Computed values

At the HSE12 level, BaPbGe2O6 (Fm-3m) shows a mean electron effective mass of 0.18 m_e.
According to rVV10, Y₂ScInN₄ (Cmmm) has a mean electron effective mass of 0.24 m_e.
At the r²SCAN level, Zn₃AsCl₂I (Pm) shows a mean electron effective mass of 0.23 m_e.
According to LDA (VWN), SrAg₂Te₂ (P3̄m1) has a mean electron effective mass of 0.08 m_e.
At the PBEsol level, Rb₂SnCl₆ (P3̄m1) shows a mean electron effective mass of 0.60 m_e.
According to mBJ, ZnSiN2 (R-3m) has a mean electron effective mass of 0.47 m_e.
At the TASK level, CuCNO (P6₃mc) shows a mean electron effective mass of 0.68 m_e.
According to rMGGAC, BeCdHgS₃ (P3m1) has a mean electron effective mass of 0.22 m_e.
At the EV93 level, BaCa₃O₄ (P6₃/mmc) shows a mean electron effective mass of 0.86 m_e.
At the r²SCAN level, CsBrCl₂ (R3̄m) shows a mean electron effective mass of 1.09 m_e.
According to HSE06, Ga₅N₃O₃ (Pmm2) has a mean electron effective mass of 0.26 m_e.
According to rev-vdW-DF2, ZnIn₄P₄S (R3m) (remark: doubtful: the gap is so narrow that the bands may be inverted) has a mean electron effective mass of 0.04 m_e.
At the PBEsol level, SrCaNCl (P6̄m2) shows a mean electron effective mass of 0.70 m_e.
At the HSE06 level, SrBeSbH (P3m1) shows a mean electron effective mass of 0.46 m_e.
At the PBEsol+D3(BJ) level, CdSb₂ (Pna2₁) shows a mean electron effective mass of 0.11 m_e.
According to r2SCAN+rVV10, SiPtO₄ (I4₁md) has a mean electron effective mass of 0.55 m_e.
According to r²SCAN, Sr₂Li₂MgO₂Se₂ (I4/mmm) has a mean electron effective mass of 0.43 m_e.
According to PBEsol, Mg2CdZn2O5 (Imm2) has a mean electron effective mass of 0.22 m_e.
According to r2SCAN+SOC, SrAuSF (P4/nmm) has a mean electron effective mass of 0.34 m_e.
At the PBEsol level, CsRbIn2O4 (I-4) shows a mean electron effective mass of 0.34 m_e.
At the PBEsol level, KMg₄Sb₃ (R3̄m) shows a mean electron effective mass of 0.29 m_e.
At the PBEsol level, LuTl₂InCl₆ (R3) shows a mean electron effective mass of 2.07 m_e.
At the PBEsol level, Sr₂Sb₂O₅ (C2/m) (remark: doubtful) shows a mean electron effective mass of 1.42 m_e.
According to PBEsol, Ba₂ZnF₆ (P3̄m1) has a mean electron effective mass of 0.48 m_e.